Q: What does DFT (r2SCAN) give for C-for-Si substitution at the (111) twin interface in MnP-type NiSi (one solute atom per 1.14 nm²) (remark: not checked against measurements; the cut leaves faces that lie above the crystal's plain ones)?
A: The Rice-Wang change in the work of separation per solute atom (negative if embrittling) (solute at its most stable site on either fracture surface) is -0.72 eV, the change in the work of separation per area (solute at its most stable site on either fracture surface) is -0.10 J/m² and the free-surface segregation energy from a substitutional site in bulk NiSi (negative if bound) (solute at its most stable site on either fracture surface) is -1.86 eV.

Q: What does PBE0-D3(BJ)//ωB97X-D3(BJ) give for the gas-phase dissociation GaF3(py) → GaF2(py) + F (py: pyridine) (remark: not checked against measurements)?
A: The bond dissociation energy at 0 K is 5.49 eV.

Task: estimate the transition-state theory on HSE06-D3(BJ)//r2SCAN+rVV10 result for Mo(CO)6 adsorbed on a full inhibitor layer of butylphosphonic acid (bound by BuPO3H2 + OH* → PC4H10O3* + H2O; 3.4 per nm²) on amorphous SiO2 with 4.1 OH per nm² (1.45 nm² cell, gas at 10 Pa) (remark: not checked against measurements; one patch of a glass that a learned potential made; the slab has a lower form; with estimated vibrations).
Answer: log10 of the equilibrium fractional coverage by the intact molecule, ignoring reactions (250 °C) -6.5

Task: estimate the RPBE//rev-vdW-DF2 result for the ligand-loss step on Al/Sc-terminated Al3Sc(111) (Sc(CH3CH(CH2)CH3)Cl2* → ScCl2* + CH3CH(CH2)CH3*) (remark: this method puts whole depositions too far uphill).
Answer: reaction energy (each species adsorbed separately) 0.17 eV

Q: What does transition-state theory on r2SCAN+rVV10 give for the reaction HfCp(NMe2)3 → C11H22HfN3* + H* (by C-H scission; HfCp(NMe2)3 = (cyclopentadienyl)tris(dimethylamido)hafnium) at a full inhibitor layer of acetylacetone (enol) (bound by Hacac → C5H7O2* + ½ H2; 2.7 per nm²), less one molecule per cell, on pristine W(110) (1.48 nm² cell, gas at 10 Pa) (remark: not checked against measurements; with estimated vibrations)?
A: The Arrhenius activation energy of the reaction from the adsorbed state (250 °C) is 1.18 eV, the log10 of the prefactor of the reaction from the adsorbed state in s⁻¹ (250 °C) is 13.1, the log10 of the rate constant of the reaction from the adsorbed state in s⁻¹ (250 °C) is 1.7, the log10 of the reverse rate constant in s⁻¹ (250 °C) is 2.1 and the log10 of the reaction probability per collision (250 °C) is -0.4.

Task: estimate the rev-vdW-DF2//r2SCAN+rVV10 result for dicarbonyl(methylcyclopentadienyl)(nitrosyl)molybdenum adsorbed on a full inhibitor layer of (dimethylamino)trimethylsilane (bound by SiMe3(NMe2) + H* → SiC3H9* + C2H7N; 2.7 per nm²) on non-crystalline Al2O3 with 7.2 surface OH groups per square nanometer (1.11 nm² cell) (remark: not checked against measurements; one patch of a glass that a learned potential made; the slab has a lower form).
Answer: molecular adsorption energy (negative if bound) -0.65 eV

Task: estimate the RPBE result for B solute at the (10-13)[1-210] STGB in hcp Ru (1.5 solute atoms per nm²) (remark: the same calculation in r2SCAN missed its lab check).
Answer: segregation energy from its most stable site in bulk Ru (negative if bound) (most stable site) -1.81 eV

Task: estimate the rev-vdW-DF2 result for the reaction Al(dmap)(CH3)* → Al(CH3)* + dmap* on Ni(111) (dmap: 1-dimethylamino-2-propoxide) (remark: this method puts whole depositions too far uphill).
Answer: reaction energy (each species adsorbed separately) 0.32 eV

Task: estimate the LAK ΔSCF on r2SCAN geometries result for a Ga atom (with a share of the trapped electrons; neighbours O at 1.88, 1.89, 1.96 and 2.02 Å; nearest metal In at 2.63 Å; 1.99 Å from the defect) at an O vacancy (charge 0; the missing O was bonded to 1 In and 2 Ga; nearest metals In at 1.4 Å, Ga at 2.0 Å, Ga at 2.5 Å, Zn at 3.5 Å and Ga at 3.5 Å) in amorphous oxide with a metal composition of In:Ga:Zn = 2:3:1 (remark: not checked against measurements; a learned potential made the glass).
Answer: core-level Ga 2p binding-energy shift (relative to its element's mean in the defect-free film) -0.79 eV

Q: What does RPBE give for interstitial B at the Σ5 (210)[001] symmetric tilt grain boundary in CsCl-type NiAl (one solute atom per 0.73 nm²) (remark: not checked against measurements)?
A: The Rice-Wang change in the work of separation per solute atom (negative if embrittling) (solute at its most stable site on either fracture surface) is -0.08 eV.

Q: What does r2SCAN+rVV10 with PBEsol's Born charges and ε∞ give for a rutile cell of 8 TiO2 formula units with substitution of 2 In for Ti and 2 F for O (lowest arrangement found, stress-free, space group Amm2, the ideal rutile cell's axes a ≤ b, single domain at 0 K and fixed strain) (remark: this method missed its lab check; undoped rutile TiO2 comes out much too soft)?
A: The mean static permittivity is 53.2, the static permittivity along a is 60.3, the static permittivity along b is 60.3 and the static permittivity along c is 39.1.

Q: What does transition-state theory on optB88-vdW//r2SCAN+rVV10 give for dichlorobis(cyclopentadienyl)hafnium adsorbed on bare Pt(111) (1.07 nm² cell) (remark: not checked against measurements; a lower, reacted state exists; its electronic state is in doubt)?
A: The Arrhenius activation energy of molecular desorption (250 °C) is 1.24 eV, the log10 of the rate constant of molecular desorption in s⁻¹ (150 °C) is 3.3, the log10 of the rate constant of molecular desorption in s⁻¹ (250 °C) is 6.2, the log10 of the rate constant of molecular desorption in s⁻¹ (350 °C) is 8.1 and the log10 of the rate constant of molecular desorption in s⁻¹ (450 °C) is 9.4.

Q: What does PBEsol ΔSCF on r2SCAN+rVV10 geometries give for an N atom (bonded to 2 C and Si; one of 3 alike) of intact adsorbed SiH(NMe2)3 on bare Ir(111) surface (coverage 0.98 per nm²) (remark: its lab check passed, but had no case like this; at best metastable, as a reacted form is lower)?
A: The core-level N 1s binding energy (from the Fermi level, calibrated to one measured line) is 398.86 eV.

Task: estimate the ωB97M-V//ωB97X-D3(BJ) result for the gas-phase dissociative ionization e⁻ + InMe(tBu) → InMe⁺ + tBu + 2 e⁻ (remark: not checked against measurements).
Answer: thermochemical threshold energy at 0 K 8.05 eV

Q: What does RPBE//rev-vdW-DF2 give for the bond-breaking step that turns adsorbed CH3CHCH2 into adsorbed CH3CHCH plus hydrogen adatom on Co/Si-terminated CoSi2(110) (remark: not checked against measurements)?
A: The reaction energy (each species adsorbed separately) is 0.28 eV.

Q: What does DD-RSH-CAM give for the point defect Er_Si in zinc blende GeSi (remark: not converged with the cell's size; a charge may not be stable; this method missed its lab check; 4f levels left out)?
A: The transition level above valence band (+1/0) is 0.21 eV, the transition level below conduction band (+1/0) is 0.80 eV, the transition level above valence band (0/-1) is 0.34 eV and the transition level below conduction band (0/-1) is 0.66 eV.

Task: estimate the DFT (r2SCAN) result for 3C-SiC (F-43m) at a substitutional Bi doping level of 7.6×10²⁰/cm³ (1.56% of C sites) (periodic array of neutral dopants, at the undoped r2SCAN lattice, no spin-orbit coupling) (remark: not checked against measurements).
Answer: Fermi level above the conduction band edge (undoped host with as many electrons in rigid bands) 0.421 eV and density of states at the Fermi level (undoped host with as many electrons in rigid bands) 2.9e+21 per eV per cm³

Task: estimate the HISS result for a nearest-neighbor Li_Zn–V_In pair in indium gallium zinc oxide (P2/m) (with its cations ordered, on the In site with 6 O neighbours at a mean 2.19 Å, net spin 2 μB at charge -2 and 1 μB at charge -3) (remark: one charge is never the lowest (negative U); the pair isn't bound at some charges; such values missed their lab check).
Answer: emission width at 0 K (hole capture at charge -3) 0.50 eV

Q: What does ωB97M-V//ωB97X-D3(BJ) give for gaseous SnCl3(NSi2H6) (name: trichloro(disilylamido)tin)?
A: The change in the anion's energy on relaxing from the neutral's geometry is -1.44 eV.

Task: estimate the ωB97M-V/SMD//B3LYP-D4 with 12 explicit outer waters and a learned potential's vibrations result for the aqueous conversion of [La(C4H4O6)(H2O)7]⁺ (capped square antiprismatic, singlet, ligand bound by 2 carboxyl O, protonated at alcohol O ×2) to [La(C4H4O6)(H2O)6]⁺ (square antiprismatic, singlet, ligand bound by 2 carboxyl O, protonated at alcohol O ×2) (balanced by liquid water; ligand, in any protonation state: L-tartrate) (remark: not checked against measurements; unsure by about 10 kJ/mol).
Answer: standard Gibbs energy change at 25 °C 10.0 kJ/mol

Task: estimate the HSE06 on r2SCAN+rVV10 geometries result for Al0.75Sc0.25N with 8.33% cation-site La doping in the layered-hexagonal (h-BN-type) phase, layers held planar (clamped to the wurtzite phase's (0001) plane at -1% biaxial strain, one quasi-random Al32Sc12La4N48 cell) (remark: not checked against measurements).
Answer: highest filled level relative to the wurtzite film's (aligned at the anions) 0.67 eV and lowest empty level relative to the wurtzite film's (aligned at the anions) -0.53 eV

Task: estimate the r2SCAN molecular dynamics result for one impact of a neutral 15 eV Ar atom on fluorinated monoclinic HfO2(-111), with 18.3 F per nm² (incident along the normal, aimed at a point 0.1 Å from the highest atom, which is F, on a line that passes 0.08 Å from F 1.8 Å above the top and 0.69 Å from Hf at the top, slab at 0 K, depths below the host's highest atom, negative above it) (remark: one trajectory, not a mean).
Answer: distance from the projectile to its nearest atom (at 1.3 fs) 3.24 Å, distance from the projectile to its nearest atom (at 8.9 fs) 2.59 Å, distance from the projectile to its nearest atom (at 16.7 fs) 1.98 Å, distance from the projectile to its nearest atom (at 26.3 fs) 1.67 Å, distance from the projectile to its nearest atom (at 28.7 fs) 1.71 Å and distance from the projectile to its nearest atom (at 69.6 fs) 3.16 Å

Q: What does r2SCAN+rVV10//rev-vdW-DF2 give for cyclo-C(CH2CH3)CH2CH2CH2CHCH_ads at the Mo(321) surface (remark: the same calculation in rev-vdW-DF2 missed its lab check)?
A: The formation energy (against CH4(g) and H2(g)) is 4.90 eV.

Task: estimate the PBE0-D3(BJ)//ωB97X-D3(BJ) result for the gas-phase reaction MoO2Br2 + SiH(OSiH3)3 → Mo(OSi(OSiH3)3)(OH)Br2 (second reactant: a molecular model of a hydride; surface modeled: silica) (remark: not checked against measurements).
Answer: activation enthalpy at 298 K (from separated reactants, singlet path) 156.4 kJ/mol

Q: What does HISS give for interstitial H near the interface of Si3N4 on the polar faces of Al0.25Ga0.75N (1.2 Å into the Al0.25Ga0.75N from interface 1, the metal face, (0001), of Al0.25Ga0.75N against Si3N4, bonded to 1 N at charge +1, bonded to 2 Al + 1 Ga at charge -1) (remark: one site in one model; its depth differs with its charge; the same calculation in HSE06 missed its lab check)?
A: The transition level above valence band of Al0.25Ga0.75N (+1/-1) is 3.51 eV.

Q: What does one-shot HSE06 on r2SCAN+rVV10 orbitals and geometries give for a freestanding ZrO2 membrane with (110) faces and 8 cation layers, derived from the polar oIII polymorph (Pca2_1) (polar axis c, in-plane lattice relaxed, with areas as cut, bare) (remark: not checked against measurements; the k-mesh can miss a band edge)?
A: The ionisation energy (mean of both faces) is 6.67 eV, the electron affinity (mean of both faces) is 1.44 eV and the calculated band gap (counting any surface states) is 5.2 eV.

Task: estimate the rev-vdW-DF2 result for GeH4 adsorbed on bare C54-TiSi2(001) (coverage 0.64 per nm², intact) (remark: partly dissociated, with a bond stretched by over 18%; the thin slab distorts; the surface is metastable, as it has a lower form; at best metastable, as a reacted form is lower in r2SCAN+rVV10).
Answer: shortest bond from adsorbate H to surface Ti 1.88 Å

Q: What does hybrid DFT (HSE06) give for the point defect Cr_Si in β-trisilicon tetranitride (P6_3/m) (charge 0, spin 1, about Cs symmetry, nucleus: Si with 4 N at 1.73 Å, 3.04 Å from the atom with the most spin)?
A: The net spin on the atom (in its Voronoi cell) is 0.004 electrons, the net s spin on the atom (in its PAW sphere) is 0.001 electrons, the net p spin on the atom (in its PAW sphere) is 0.003 electrons and the net d spin on the atom (in its PAW sphere) is 0.001 electrons.

Q: What does PBE0-D3(BJ)//ωB97X-D3(BJ) give for the gas-phase ion-pair formation e⁻ + MeNHNH2 → NHMe⁺ (rearranged) + NH2⁻ + e⁻ (parent molecule: methylhydrazine) (remark: not checked against measurements)?
A: The thermochemical threshold energy at 0 K is 8.18 eV.

Task: estimate the ωB97M-V without VV10//ωB97X-D3(BJ) result for gaseous InCl3(NMe3) (name: trichloro(trimethylamine)indium).
Answer: dipole moment 6.38 D

Q: What does DFT (r2SCAN) give for oxygen vacancy with incorporated sulfur near the interface between amorphous HfO2 and the amorphous InGaZnO4 beneath it (0.8 Å into the amorphous InGaZnO4 from interface 1) (remark: one site in one model; one charge is only metastable; the glass itself may hold the carrier; includes a wider rearrangement of the stack; the same calculation in HSE06 missed its lab check)?
A: The transition level above valence band of amorphous InGaZnO4 (+2/+1) is 2.41 eV and the transition level above valence band of amorphous InGaZnO4 (+2/0) is 1.64 eV.

Task: estimate the B2GP-PLYP-D3(BJ)//ωB97X-D3(BJ) result for SiCl(OSiH3)⁺ formation from gas-phase SiCl2(OSiH3) (e⁻ + SiCl2(OSiH3) → SiCl(OSiH3)⁺ + Cl + 2e⁻) (remark: not checked against measurements).
Answer: thermochemical threshold energy at 0 K 11.74 eV